First-principles data

The etch step (*O)3Si(CH3) + HF(g) + HF(g) → (*O)2SiF(CH3) + *OH + HF(g) (HF breaking the Si-O back bond, with a second HF as the proton's relay) on amorphous SiO2 with a surface Si-CH3 density of 4.1 nm⁻² (Si center with bond distances of 1.62, 1.64 and 1.67 Å to O and 1.85 Å to C before reaction, 1.62 Å bond cleaved, 1.45 nm² simulation cell) was studied in HSE06-D3(BJ)//r2SCAN+rVV10 with a CCSD(T) cluster correction (remark: r2SCAN+rVV10 missed its lab check on barriers; may include the release of crowding strain; one patch of a glass that a learned potential made; one site of one small amorphous model), where its E_a (from the adsorbed state) equals 1.00 eV, its saddle-point energy relative to the separated-reactant asymptote equals 0.24 eV and its E_a,rev (from adsorbed products) equals 0.63 eV.